DFT results

At the RPBE level, Ti diffusion along the (10-13)[1-210] symmetric tilt grain boundary in hcp Ru (remark: the same calculation in r2SCAN missed its lab check) shows a segregation energy from its most stable site in bulk Ru (negative if bound) of -0.41 eV.